compound  case  functional  Pt-O distance (breaking bond) [Å]  Pt-O Mayer bond order (breaking bond)  H-O distance (breaking bond) [Å]  H-O Mayer bond order (breaking bond)  Pt-O distance (forming bond) [Å]  Pt-O Mayer bond order (forming bond)
the transition state of the gas-phase protolysis Pt(acac)2 + CH3CH(CH3)OH → Pt(CH3CH(CH3)O)(acac) + Hacac  singlet path; Hacac: acetylacetone (enol), acac: acetylacetonate  ωB97X-D3(BJ)  2.07  0.45  1.43  0.27  1.98  0.67